## ordered In0.875Al0.125As [R3m]
r2SCAN+rVV10 results
computed band gap: 0.32 eV

## Mg2NaRbSb2 [P4mm]
SG4 results
shear modulus (Hill average): 11.22 GPa
Young's modulus (Hill average): 28.02 GPa
elastic constant C11: 56.24 GPa
elastic constant C12: 6.45 GPa
elastic constant C13: 11.66 GPa

## AlAg2Cu [I4/mmm], in the CuAg2In lattice
TM results
computed band gap: 0.00 eV

## ScAgCuSi [F-43m]
HSE06 results
computed band gap: 0.00 eV

## CaZnGe [P63/mmc]
AM05 results
remark: without LO-TO splitting
top optical phonon: 247 cm⁻¹

## Ag8ScZr [P4/m]
r2SCAN results
lowest optical phonon at the zone centre (negative if imaginary): 80.98 cm⁻¹

## BeHg3SeTe3 [Pmm2]
evGW0@r2SCAN results
computed smallest direct gap: 0.529 eV

## LaPdSi [P63/mmc]
PBEsol results
bulk modulus: 99 GPa

## SnCu [P2/m]
r2SCAN results
remark: doubtful: it relaxed to a cell whose proportions differ from the given one's by over 8%
computed band gap: 0.00 eV

## Mo6Ta2W [P-31m]
EAM (force field) results
shear modulus (Hill average): 113.5 GPa
Young's modulus (Hill average): 298.0 GPa
elastic constant C11: 414.8 GPa
elastic constant C12: 187.6 GPa
elastic constant C13: 188.4 GPa
elastic constant C33: 422.6 GPa

## AuCu2Na3C6 [C2/m]
PET-MAD-S 1.6 (machine-learned potential) results
volume: 17.3 Å³ per atom

## InBi3S6 [R3m]
r2SCAN+D4 results
mean electron mass: 0.24 electron masses